First-principles data

We ran r2SCAN on V2InO6 [C2/m] and found that its shortest In nearest-neighbour distance is 2.156 Å and its distance from indium to the furthest atom in its first coordination sphere is 2.218 Å.

We ran HSE06 on InSbF6 [C2/m] (remark: doubtful: the cell may not be fully relaxed) and found that its shortest In nearest-neighbour distance is 2.089 Å and its distance from indium to the furthest atom in its first coordination sphere is 2.090 Å.

When Ba2SrIn2As4 [C2/m] is calculated with HSE06, the shortest In nearest-neighbour distance is 2.594 Å and the distance from indium to the furthest atom in its first coordination sphere is 2.839 Å.